Calculated properties

[rev-vdW-DF2] (10-10) surface of α-quartz SiO2 bearing 7.6 vicinal silanols per nm², band of the antisymmetric Si-O stretch of O bonded to two Si (one mode per cell) at the reacting site after the step O-H* + SiMe3(NMe2) → O-SiMe3* + HNMe2, simulation cell of 1.3 nm² (remark: not checked against measurements; the product may have lower forms): IR intensity per cell with the field normal to the surface = 180 km/mol
[r2SCAN+rVV10] clean Si(001)-2×1, band of the Si-H stretch of SiH bonded to three Si (one mode per cell) at the reacting site after the step GeH3CH3(g) → GeH2CH3* + H* (at the two atoms of one dimer (bare Si and bare Si)), 2.4 nm² cell (remark: not checked against measurements; the product may have lower forms): IR intensity per cell with the field normal to the surface = 12 km/mol
[GGA-PBEsol] hydroxyl-covered (0001) face of alpha-Al2O3 with 15.3 bridged OH groups/nm², band of the Mo-F stretch of F bonded to Mo (mixed with the Al-O stretch of OH bonded to two Al; one mode per cell) at the reacting site before the step O-H* + (O)2MoF4* → (O)3MoF3* + HF (earlier: MoF6 binds at O-H and loses F as HF, then the grafted group loses F as HF to another O-H), simulation cell of 1.4 nm² (remark: not checked against measurements; less sure, as it couples to atoms that were held): IR intensity per cell with the field normal to the surface = 0.1 km/mol
[r2SCAN+rVV10] amorphous InGaZnO4 with 6.9 OH/nm², band of the umbrella of SiH3 bonded to O (mixed with the antisymmetric deformation of SiH3 bonded to O; one mode per cell) at the reacting site before the step O-SiH3* + H2O → O-SiH2(OH)* + H2 (earlier: SiH3(NiPr2) binds at O-H and loses NiPr2 as HNiPr2), simulation cell of 1.2 nm² (remark: not checked against measurements; one small patch, and a learned potential made the glass): IR intensity per cell with the field normal to the surface = 25 km/mol